Calculated properties

formula; space group; case; observed; functional; result
CrCo7; No. 187; -; -; MEAM (force field); "Hill-averaged shear modulus GH 75.52 GPa; Young's modulus E in the Hill approximation 201.3 GPa; stiffness matrix element C11 315.4 GPa; stiffness matrix element C12 154.0 GPa; stiffness matrix element C13 140.6 GPa; stiffness matrix element C33 304.6 GPa"
C10H8BF2N2; No. 2; -; -; PET-MAD-S 1.6+D3(BJ) (machine-learned potential); "Hill-averaged shear modulus GH 3.93 GPa; Young's modulus E in the Hill approximation 10.47 GPa; ν_VRH 0.332"
BaBiSbO6; No. 149; -; -; SevenNet-0 (machine-learned potential); "Hill-averaged shear modulus GH 30.11 GPa; Young's modulus E in the Hill approximation 78.52 GPa; stiffness matrix element C11 147.2 GPa; stiffness matrix element C12 72.04 GPa; stiffness matrix element C13 40.58 GPa; stiffness matrix element C33 66.37 GPa"
Cu9Hg2Ge; P4/mmm; on the lattice of Cu9Zn2Ge; -; MACE-MPA-0 (machine-learned potential); "Hill-averaged shear modulus GH 52.53 GPa; Young's modulus E in the Hill approximation 144.1 GPa; stiffness matrix element C11 219.4 GPa; stiffness matrix element C12 167.8 GPa; stiffness matrix element C13 171.1 GPa; stiffness matrix element C33 226.9 GPa"
La3RhAl3Sn2; No. 189; -; -; PET-MAD-S 1.6 (machine-learned potential); "Hill-averaged shear modulus GH 37.01 GPa; Young's modulus E in the Hill approximation 92.79 GPa; stiffness matrix element C11 93.84 GPa; stiffness matrix element C12 39.92 GPa; stiffness matrix element C13 45.19 GPa; stiffness matrix element C33 121.6 GPa"
AgAuSnO2; No. 15; -; -; r2SCAN; "Hill-averaged shear modulus GH 19.21 GPa; Young's modulus E in the Hill approximation 52.32 GPa; ν_VRH 0.362; polycrystalline P-wave velocity 3.152 km/s; S-wave velocity of the polycrystalline material 1.466 km/s"
hexagonal CdTe; -; -; CdTe (F-43m): shear modulus 14.2 GPa, Young's modulus 37.3 GPa; PET-MAD-S 1.6 (machine-learned potential); "Hill-averaged shear modulus GH 13.28 GPa; Young's modulus E in the Hill approximation 35.68 GPa; stiffness matrix element C11 57.19 GPa; stiffness matrix element C12 30.60 GPa; stiffness matrix element C13 25.37 GPa; stiffness matrix element C33 64.83 GPa"
B5Al2As3Sb4; No. 160; -; -; PET-OMAD-S (machine-learned potential); "Hill-averaged shear modulus GH 41.30 GPa; Young's modulus E in the Hill approximation 106.2 GPa; stiffness matrix element C11 122.7 GPa; stiffness matrix element C12 37.61 GPa; stiffness matrix element C13 69.41 GPa; stiffness matrix element C33 180.0 GPa"